With r2SCAN+U+rVV10, we obtain for tetragonal CrMn2Rb6Cl12 in I4/mmm a net magnetic moment μ of 0.67 Bohr magnetons per atom. With r2SCAN+rVV10, we obtain for Ca3HgCl8 in R-3m a ΔE(VB1–VB2) of 0.00 eV. Calculations on tetragonal InAuZn2S4 in I-42m with r²SCAN yield a r2SCAN gap without SOC of 0.96 eV. With r²SCAN, we obtain for tetragonal CuNi3La2Si4 in P-4m2 an incompressibility of 127 GPa. Calculations on triclinic LaNiO4 in P-1 with r2SCAN+U yield a 2p orbital population per O atom (occupied states) of 4.6 and an occupied O 2p band centre relative to the VBM of -3.13 eV. Calculations on tetragonal Pt3RhNb4 in P4/mmm with r²SCAN yield a mean Bader atomic volume of niobium of 13.3 Å³, a mean Bader atomic volume of rhodium of 17.3 Å³ and a mean Bader atomic volume of platinum of 19.2 Å³. With r²SCAN, we obtain for hexagonal Al3FeHf3Si2 in P-62m an electronic density of states N(EF) with SO coupling of 0.52 per eV per atom and a spin-orbit-corrected cohesive energy E_coh of 5.31 eV per atom. Calculations on monoclinic C14H15NO7 in P2_1 with r2SCAN+rVV10 yield an n-type DOS effective mass of 8.9 m_0, an effective density of states in the conduction band at 300 K of 6.6e+20 cm^-3, an energy difference between the first and second conduction bands of 0.00 eV, an effective mass of a hole (m*h) of 26 m_0, a mdh* of 12 m_0 and a valence band effective density of states Nv at 300 K of 1.1e+21 cm^-3.